Computed values

crystal	symmetry	system	method	remark	result
amorphous hydrogenated carbon (a-C:H) containing 36 at.% hydrogen (C₉₆H₅₄ model)	-	one NH3 molecule, guest in the most stable position of one cell, its centre 2.6 Å from the nearest atom of the empty glass, nearest guest–host pair H–H at 2.43 Å	PBE0-D3(BJ) on r2SCAN+rVV10 geometries	not checked against measurements; the glass is a bond-switching model; for the intact gas, which may also react with the glass	dissolution energy (referenced to the free gas, negative if favorable) -0.51 eV
amorphous Si₄₄N₆₂H₂₆ (a model of SiN:H at 20 at.% H concentration)	-	one Ne atom, min.-energy site, 1 cell, d(center–nearest atom) = 2.18 Å in pristine glass, min. contact d(Ne···H) = 2.26 Å	r2SCAN on r2SCAN+rVV10 geometries	not checked against measurements; the glass is a bond-switching model	dissolution energy (referenced to the free gas, negative if favorable) 0.12 eV
TiC	Fm3̄m	point defect Ru_C	RPBE on r2SCAN geometries	not checked against measurements	Ru impurity formation energy, referenced to bulk Ru and diamond 5.62 eV
an extra Ru atom in amorphous SiBCN with 8% H	-	charge -1, Fermi level at mid-gap, mean over cells' lowest sites	HSE06 on r2SCAN geometries	not checked against measurements; the glass is a bond-switching model; the guest binds to a flaw of the glass in some cells; the glass settled further in some cells	solution energy relative to a free Ru atom -3.94 eV
TiN	Fm-3m	Pd on N's site, rich limits set by the pure elements or spontaneous vacancies, ignoring other compounds	r2SCAN	not checked against measurements	Pd impurity formation energy in the Ti-rich limit, referenced to bulk Pd 4.03 eV; Pd impurity formation energy in the N-rich limit, referenced to bulk Pd 6.24 eV
CuAl₂	I4/mcm	point defect Ru_Al	PBEsol on r2SCAN geometries	not checked against measurements	dissolution energy of Ru with elemental bulk Ru and Al as reference states 0.25 eV
W	Im3̄m	point defect Co_W	optB86b-vdW on r2SCAN geometries	not checked against measurements	E_sol(Co) vs. bulk Co 1.08 eV
V₂AlC	P6₃/mmc	point defect Siᵢ	PBEsol on r2SCAN geometries	not checked against measurements	E_sol(Si) vs. bulk Si 2.86 eV
Zn interstitial in a-TiO₂	-	charge state q = +2, electron chemical potential at midgap, average over the cells' most stable sites	PBEsol on r2SCAN geometries	not checked against measurements; a learned potential made the glass	insertion energy relative to bulk Zn -2.34 eV; solution energy relative to a free Zn atom -3.93 eV
Al3Sc	Pm-3m	Nb on Al's site, rich limits set by the pure elements or spontaneous vacancies, ignoring other compounds	PBEsol on r2SCAN geometries	not checked against measurements	Nb impurity formation energy in the Al-rich limit, referenced to bulk Nb 1.05 eV; Nb impurity formation energy in the Sc-rich limit, referenced to bulk Nb 0.42 eV
hybrid organosilica glass (SiCOH) with CH₂ substituted for one in four bridging oxygens (simulation cell Si₃₂C₁₆O₄₈H₃₂)	-	one Cl2 molecule, min.-energy site, 1 cell, d(center–nearest atom) = 3.21 Å in pristine glass, min. contact d(Cl···O) = 2.70 Å	PBE0-D3(BJ) on r2SCAN+rVV10 geometries	not checked against measurements; the glass is a bond-switching model; for the intact gas, which may also react with the glass	dissolution energy (referenced to the free gas, negative if favorable) -0.57 eV
IrSi	Pnma	O trapped at a vacancy of Ir, O next to 2 Si and 1 Ir, including the vacancy's formation, O taken from O2 gas, removed Ir referred to the pure element	RPBE on rescaled r2SCAN geometries	not checked against measurements	solution energy E_sol excluding zero-point energy -0.04 eV; ΔE_sol (with r2SCAN ZPE correction) 0.01 eV
a-SiO₂	-	one Ne atom, min.-energy site, 1 cell, d(center–nearest atom) = 2.82 Å in pristine glass, min. contact d(Ne···O) = 2.84 Å	r2SCAN+rVV10	not checked against measurements; a learned potential made the glass	dissolution energy (referenced to the free gas, negative if favorable) -0.14 eV; zero-point energy (ZPE) contribution to the energy of solution 0.01 eV
Ir	Fm3̄m	one bromine atom captured by a single vacancy, Br adjacent to 12 Ir, relative to the vacancy-free host and Br₂ gas	PBEsol on rescaled r2SCAN geometries	not checked against measurements	solution energy E_sol excluding zero-point energy 4.27 eV; ΔE_sol (with r2SCAN ZPE correction) 4.27 eV
NiAl	Pm3̄m	point defect Co_Al	optB86b-vdW on r2SCAN geometries	not checked against measurements	dissolution energy of Co with elemental bulk Co and Al as reference states 1.73 eV
TaN	P-62m	Cl trapped at a vacancy of N, Cl next to 5 Ta and 4 N, including the vacancy's formation, Cl taken from HCl with release of H2, removed N referred to the pure element	PBEsol on rescaled r2SCAN geometries	not checked against measurements	solution energy E_sol excluding zero-point energy 7.45 eV; ΔE_sol (with r2SCAN ZPE correction) 7.48 eV
TaC	Fm3̄m	boron trapped by the carbon vacancy, B with 6 Ta neighbors, incl. vacancy formation, μ_B from α-B, μ_C from elemental C	RPBE on rescaled r2SCAN geometries	not checked against measurements	solution energy E_sol excluding zero-point energy -0.06 eV
TiAl₃	I4/mmm	point defect Ru_Ti, rich limits from the elemental reference phases or the onset of spontaneous vacancy formation, neglecting secondary compound phases	PBEsol on r2SCAN geometries	not checked against measurements	Ru impurity formation energy in the Ti-rich limit, referenced to bulk Ru 0.17 eV; Ru impurity formation energy in the Al-rich limit, referenced to bulk Ru -1.44 eV
WC	P-6m2	interstitial Li	RPBE on r2SCAN geometries	not checked against measurements	E_sol(Li) vs. bulk Li 2.67 eV
an extra In atom in amorphous Al2O3	-	charge +3, Fermi level at mid-gap, mean over cells' lowest sites	r2SCAN+rVV10 on r2SCAN geometries	not checked against measurements; a learned potential made the glass	insertion energy relative to bulk In 1.98 eV; solution energy relative to a free In atom -0.66 eV
a-SiCN:H with 21 at.% H (modeled as Si₄₆N₃₂C₂₆H₂₈)	-	one Ar atom, min.-energy site, 1 cell, d(center–nearest atom) = 2.54 Å in pristine glass, min. contact d(Ar···H) = 2.57 Å	r2SCAN+rVV10	not checked against measurements; the glass is a bond-switching model	dissolution energy (referenced to the free gas, negative if favorable) -0.30 eV; zero-point energy (ZPE) contribution to the energy of solution 0.01 eV
Nb₂N	P3̄1m	point defect Agᵢ	PBEsol on r2SCAN geometries	not checked against measurements	E_sol(Ag) vs. bulk Ag 6.73 eV
CoAl	Pm-3m	O trapped at a vacancy of Al, O next to 1 Co and 4 Al, one Co atom moved from its own site to a site of Al, including the vacancy's formation, O taken from H2O with release of H2, removed Al referred to the pure element	RPBE on rescaled r2SCAN geometries	not checked against measurements; run without spin, though r2SCAN would give the crystal moments; run without spin, though it lies lower with spin	solution energy E_sol excluding zero-point energy 3.75 eV; ΔE_sol (with r2SCAN ZPE correction) 3.54 eV
methylated silica glass (SiCOH) with three Si atoms per methyl group (simulation cell Si₃₀C₁₀O₅₅H₃₀)	-	one Kr atom, min.-energy site, 1 cell, d(center–nearest atom) = 2.62 Å in pristine glass, min. contact d(Kr···H) = 2.92 Å	r2SCAN+rVV10	not checked against measurements; the glass is a bond-switching model	dissolution energy (referenced to the free gas, negative if favorable) -0.22 eV; zero-point energy (ZPE) contribution to the energy of solution 0.01 eV